r²SCAN gives LaCl2F (space group C2/c) a volumetric mass density of 3.94 g/cm3, an E_hull (compound itself excluded from the hull) of 20 meV per atom and an E_coh of 5.20 eV/atom.
r²SCAN predicts that monoclinic Rh2BeAl (space group P2_1, no. 4) has a volumetric mass density of 8.05 g/cm3, an E_hull (compound itself excluded from the hull) of 269 meV per atom, an E_coh of 5.23 eV/atom and a total DOS at the Fermi energy of 0.54 per eV per atom.
PBEsol predicts that tetragonal CaHg2CdF6 (space group P4/nmm, no. 129) has a volumetric mass density of 7.23 g/cm3.
r²SCAN predicts that monoclinic Na2MgF4 (space group P2_1/c, no. 14) has a volumetric mass density of 2.83 g/cm3 and an E_coh of 4.38 eV/atom.
r2SCAN+rVV10 gives Cs3Sn3Bi (space group P63) a volumetric mass density of 4.22 g/cm3, an E_hull (compound itself excluded from the hull) of 105 meV per atom and an E_coh of 2.51 eV/atom.
r²SCAN gives cubic Ti2VCo (space group Fm-3m, no. 225) a volumetric mass density of 5.95 g/cm3, an E_hull (compound itself excluded from the hull) of 48 meV per atom, an E_coh of 4.85 eV/atom and a total DOS at the Fermi energy of 0.79 per eV per atom.
r2SCAN+rVV10 gives triclinic K2FeGaO4 (space group P1, no. 1) a volumetric mass density of 3.67 g/cm3, an E_hull (compound itself excluded from the hull) of 11 meV per atom and an E_coh of 4.60 eV/atom.
r²SCAN predicts that rhombohedral La2CdGeO6 (space group R-3, no. 148) has a volumetric mass density of 7.12 g/cm3, an E_hull (compound itself excluded from the hull) of 52 meV per atom and an E_coh of 5.68 eV/atom.
Experiment gives Na2MnCl4 (Pbam) a density of 2.54 g/cm³ (Sr2PbO4 type, single crystal, X-ray density). r2SCAN+rVV10 gives Na2MnCl4 (space group Pbam) a volumetric mass density of 2.62 g/cm3, an E_hull (compound itself excluded from the hull) of 2 meV per atom and an E_coh of 3.51 eV/atom.
r2SCAN+rVV10 gives cubic Lu3Cu3Sb4 (space group I-43d, no. 220) a volumetric mass density of 9.62 g/cm3, an E_hull (compound itself excluded from the hull) of 3 meV per atom and an E_coh of 4.46 eV/atom.
PBE gives cubic TaRh3H (space group Pm-3m, no. 221) a volumetric mass density of 13.31 g/cm3, an E_hull (compound itself excluded from the hull) of 7 meV per atom, an E_coh of 6.00 eV/atom and a total DOS at the Fermi energy of 0.61 per eV per atom.
PBE predicts that tetragonal CoPdP (space group P4/nmm, no. 129) has a volumetric mass density of 8.57 g/cm3, an E_hull (compound itself excluded from the hull) of -65 meV per atom, an E_coh of 4.68 eV/atom and a total DOS at the Fermi energy of 0.24 per eV per atom.
r²SCAN gives tetragonal TaNi3 (space group P4/mmm, no. 123) a volumetric mass density of 12.32 g/cm3, an E_hull (compound itself excluded from the hull) of 21 meV per atom, an E_coh of 5.80 eV/atom and a total DOS at the Fermi energy of 0.21 per eV per atom.
r2SCAN+U predicts that triclinic NiTcO3 (space group P-1, no. 2) has a volumetric mass density of 6.57 g/cm3.
r2SCAN+rVV10 gives rhombohedral Ra3BiO3Br3 (space group R3m, no. 160) a volumetric mass density of 6.43 g/cm3, an E_hull (compound itself excluded from the hull) of 45 meV per atom and an E_coh of 4.42 eV/atom.
r2SCAN+rVV10 predicts that orthorhombic LuY3S4I4 (space group Cmm2, no. 35) has a volumetric mass density of 4.44 g/cm3, an E_hull (compound itself excluded from the hull) of 1 meV per atom and an E_coh of 5.04 eV/atom.